DFT results

zinc-blende SiGe, Pt_Si, chemically ordered alloy, total spin moment of 2 μ_B in the 0 charge state and 1 μ_B in the -1 charge state by DD-r2SCAN (remark: the same atoms are lower as another defect; the spin is unsure; such values missed their lab check) -> free-to-bound emission linewidth at 0 K (hole capture in charge state -1) 0.10 eV
amorphous multicomponent oxide with In, Ga and Zn cations in a mole ratio of 5:1:6, O atom (bonded to 1 In and 2 Zn; 3.39 Å from the defect) at an O vacancy holding two H (charge 0; as two H on metals; the missing O was bonded to 2 In and 1 Ga; nearest metals Ga at 1.8 Å, In at 2.1 Å, Zn at 3.0 Å, In at 3.2 Å and Zn at 3.4 Å) by LAK on r2SCAN geometries (remark: such values missed their lab check; a learned potential made the glass; includes a lasting rearrangement of the glass) -> ¹⁷O quadrupole coupling constant (C_Q) 4.19 MHz
amorphous HfO2 with a surface F density of 6.7 nm⁻², reaction MoF6 → MoF5* + F* (with one of the surface's O pulled off it and onto the Mo in the product's settled form), lateral cell area 1.19 nm², under 10 Pa of gas by transition-state theory on HSE06-D3(BJ)//r2SCAN+rVV10 (remark: r2SCAN+rVV10 missed its lab check on sticking probabilities; one patch of a glass that a learned potential made; the slab has a lower form) -> lg(k_rev/s⁻¹), T = 250 °C 1.4
rutile-structured TiO2 with 2 aluminum substituted for titanium and 1 missing oxygen atom per 16 formula units, lowest arrangement found, (110) film at -1% biaxial strain, space group Fmm2, the ideal rutile cell's axes a ≤ b, single domain at 0 K and fixed strain by r2SCAN+rVV10 with PBEsol's Born charges and ε∞ (remark: this method missed its lab check; the rutile cell can't hold a distortion that may lower it; functionals disagree on how polar it is; for one orientation of the dopants; the cell is polar, so this may be a frozen ferroelectric's response; undoped rutile TiO2 comes out much too soft) -> smallest principal component of the static permittivity tensor 43.7, intermediate principal static relative permittivity 105, ε_static (largest eigenvalue) 192
clean Si(100)-p(2×2) with buckled dimers, surface Si atom (bonded to 3 Si, and to N of the adsorbate; 0.4 Å below the adsorbate-free surface's top heavy atom) beside reacted SiH3(NiPr2) (split into C6H16NSi (on Si) and H (on Si)), adsorbed at an areal density of 0.85/nm² by PBEsol ΔSCF on r2SCAN+rVV10 geometries (remark: its lab check passed, but had no case like this; other products may be lower) -> silicon 2p3/2 ionisation energy referred to the adsorbate-free surface's vacuum level after calibration against a single measured line 105.31 eV, ΔEB(Si 2p3/2) relative to the substrate line 0.97 eV
ZrP2 (Pnma), r2SCAN structure, axes b < a < c by LAK -> vF (Fermi-surface average) 5.34 ×10⁵ m/s
reaction Mo(N(CH3)2)* → Mo* + N(CH3)2* on Si-terminated tetragonal MoSi2(112) by RPBE//rev-vdW-DF2 (remark: this method puts whole depositions too far uphill) -> surface reaction energy ΔE, each adsorbate in its own cell 0.14 eV
Al(CH3)2Cl on Al/Sc-terminated Al3Sc(111) by rev-vdW-DF2 (remark: some starts fell apart, so it may be short-lived) -> change in zero-point energy upon adsorption 0.02 eV, q_ads (Bader) -0.40 e, ΔΦ (after minus before adsorption) at one adsorbate per 1.16 nm² 0.20 eV, wavenumber of the stiffest harmonic adsorbate mode 3009 cm-1
Co substituting for Si at the coincidence interface of Si-terminated CoSi2(111) with two sheets of graphene, one antisite defect per 1.10 nm², 3:7 surface-cell match, 10.9° rotation, graphene strains of 0.1% and 0.1% by RPBE+D4 (remark: not checked against measurements; an idealized interface, with no sites tried inside the graphene; the antisite atom relaxes over 1 Å off that site) -> E_seg,min (from a substitutional site in bulk CoSi2, negative if bound) -1.42 eV
reaction of H3PO4 with Y(OH)F(H2O)–OY(OH)2(H2O) (model compound for Y2O3) that cleaves the Y–O linkage in aqueous solution, with 3 extra explicit water molecules and 1 M etchant, route where the new group first attaches to the metal by ωB97M-V/SMD//B3LYP-D4 (remark: this method missed its lab check; the vibrations don't confirm a saddle; the metal has fewer neighbors than in many solids, so may react far more easily than its film; the metal may hold too few waters; ωB97M-V's barriers on metals are below measured ones; forms with a further bridge, which can be much lower, were left out) -> Gibbs energy of activation at 25 °C taken as the largest increase from the reactants or any preceding minimum 31.1 kJ/mol, base-10 logarithm of the per-bond Eyring rate in s⁻¹ at 25 °C and an etchant concentration of 1 mol L⁻¹ 7.3
SiI4 adspecies on the Si termination of NiSi2(111) by optB88-vdW//rev-vdW-DF2 (remark: the same calculation in rev-vdW-DF2 missed its lab check on binding energies; an adsorbate has partly split) -> Gibbs adsorption energy within the harmonic approximation at 200 °C and 10 Pa 0.14 eV, Gibbs adsorption energy within the harmonic approximation at 300 °C and 10 Pa 0.38 eV, Gibbs adsorption energy within the harmonic approximation at 400 °C and 10 Pa 0.62 eV
a-InGaZnO4 (cooling rate 3 K/ps), O atom (bonded to 2 In, 1 Ga and 1 Zn; 2.93 Å from the defect) at an O vacancy holding one H (charge -1; as H on metal; the missing O was bonded to 2 In and 1 Ga; nearest metals Ga at 1.7 Å, In at 1.8 Å, In at 2.2 Å, Ga at 3.3 Å and Zn at 3.5 Å) by DFT (r2SCAN) (remark: not checked against measurements; a learned potential made the glass; it may ionize in a larger cell; metals trap two of the electrons, and in HSE06 such forms are almost never as stable as charge +1; without the cell's charged background, about 0.2 eV higher per unit of positive charge; with the core hole its sign may differ) -> O 1s binding energy shift in the initial-state approximation, relative to the O mean in the pristine film 0.25 eV, initial-state ΔBE(O 1s) vs. the same atom without the defect 0.07 eV
ligand substitution [In(H2O)6]³⁺ + C4H4O4²⁻ → [In(C4H4O4)(H2O)5]⁺ + H2O in water, ligand, in any protonation state: succinate by PBE0-D3(BJ)/SMD//B3LYP-D4 with 12 explicit outer waters (remark: the same calculation in ωB97M-V/SMD missed its lab check; the method's mean absolute error on like measurements is 2.2 log units) -> log10 of the complex formation constant at 25 °C 10.1
gaseous SeS, name: selenium monosulfide by r2SCAN-D4//ωB97X-D3(BJ) (remark: the singlet is spin-contaminated, so the true gap is probably about twice this) -> electronic energy difference (singlet minus triplet) 0.26 eV
an interstitial N2 molecule in amorphous Ga-Zn oxide (Ga:Zn = 1:2), at a site beside a void where it rests at charge 0 as an N2 molecule, with N bonded to no metal, and N bonded to no metal, Fermi level at the conduction band minimum, against N2 gas by HISS (remark: a learned potential made the glass; not checked against measurements; without dispersion; one site in one model; includes a lasting rearrangement of the glass) -> E_f (q = 0) 0.33 eV
amorphous TiO2 film surface with an areal OH density of 4.1/nm², reaction [C6H6N]* + MoO2Cl2 → Cl* + [C6H6N]MoO2Cl at a full inhibitor layer of aniline (bound by aniline + OH* → C6H6N* + H2O; 2.7 per nm²), less one molecule per cell,, lateral cell area 1.46 nm², under 10 Pa of gas by transition-state theory on optB88-vdW//r2SCAN+rVV10 (remark: not checked against measurements; a higher saddle may lie on the way; an unconfirmed saddle; one patch of a glass that a learned potential made; with estimated vibrations) -> activation energy of the reaction from the adsorbed state, from the local Arrhenius slope at 400 °C 0.69 eV, log10(k/s⁻¹) from the adsorbed state at 400 °C 8.0, lg(k_rev/s⁻¹), T = 400 °C 8.8, log10 of the fraction of impinging molecules that react at 400 °C -0.1